DFT results

r2SCAN+rVV10 gives defect chalcopyrite CdIn2Te4 in I-4 a r.m.s. amplitude of thermal vibration of Cd along the c-axis at T = 298 K of 0.148 Å, a √⟨u_⊥c²⟩ of Cd at 298 K of 0.143 Å, a r.m.s. amplitude of thermal vibration of In along the c-axis at T = 298 K of 0.127 Å, a √⟨u_⊥c²⟩ of In at 298 K of 0.135 Å, a r.m.s. amplitude of thermal vibration of Te along the c-axis at T = 298 K of 0.127 Å and a √⟨u_⊥c²⟩ of Te at 298 K of 0.128 Å.
HSE06+SOC gives holes in BiMgO(AsO4) in P-1 a maximum S²σ/τ at 300 K of 13 ×10¹⁰ W/(m K² s), a maximum S²σ/τ at 600 K of 23 ×10¹⁰ W/(m K² s) and a maximum S²σ/τ at 900 K of 26 ×10¹⁰ W/(m K² s).